DFT results

cubic La-Ru-Ag compound La4RuAg (F-43m, cubic) by r2SCAN+rVV10 => net spin moment 0.00 μB per atom
trirutile Cr2TeO6 by HSE06 (on a learned potential's structures, which DFT didn't relax again where its forces were small, with any size correction from that potential's own relaxations, and in HSE06's lattice) => copper interstitial migration energy along the most favorable pathway (HSE06) 1.199 eV
cubic lead lanthanum oxide (Pb2La2O7) (Fd-3m, cubic) by HSE06 => calculated smallest direct gap 2.14 eV, calculated SOC-corrected band gap 2.10 eV
tetragonal Cd5TeS4 (I-4, tetragonal) by HSE06 => calculated band gap 1.90 eV [measured: CdS0.8Te0.2 (alloy, wurtzite, P63mc): optical gap = 2.0 eV (film, direct allowed transition, optical transmission)]
monoclinic lithium tantalum molybdenum oxide (Li32Ta31MoO64) (Cm, monoclinic) by HSE06 => calculated band gap 2.00 eV
hexagonal Y10Sb3Te3 (P-62m, hexagonal), face: (0 0 1) by a learned potential, on slabs that it relaxed and DFT didn't => mean surface energy γ of the equilibrium morphology (slabs relaxed by ML force field, not by DFT) 1.05 J m⁻², area fraction of the dominant facet family in the Wulff shape (MLIP-relaxed slabs, no DFT relaxation) 39 %, flatness of the Wulff construction from slabs optimized with a machine-learned interatomic potential and not with DFT 1.01, Wulff shape elongation (MLIP-relaxed slabs, no DFT relaxation) 1, Wulff particle sphericity Ψ (surface slabs relaxed by a machine-learning force field, not DFT) 0.96, proportion of the equilibrium habit covered by {001} faces, based on MLP-relaxed slabs without DFT re-relaxation 4.1 %
orthorhombic gold aluminum titanium oxide (AuAl16Ti7O40) (Fmm2, orthorhombic) by r2SCAN => E_form -3.11 eV atom⁻¹
rhombohedral sodium tantalum nitride (NaTaN2) (R-3m, rhombohedral), ion: Cu, by: interstitial, directions: 1 by r2SCAN (on a learned potential's structures, which DFT didn't relax again where its forces were small, with any size correction from that potential's own relaxations) => copper interstitial migration energy along the most favorable pathway 0.04 eV
orthorhombic lanthanum ytterbium sulfide (LaYbS3) (Cmcm, orthorhombic), (023) face by r2SCAN+rVV10 => surface energy σ 0.87 J m⁻²
cubic zirconium tungsten nitride (Zr3WN6) (Ia-3, cubic) by r2SCAN+rVV10 => E_form -1.45 eV atom⁻¹
GdMg2Au (Cmcm), (001) surface by r2SCAN => workfunction 3.30 eV
Ba15CdO4F24 (Cm) by PBE0 => net spin moment 0.00 μB per atom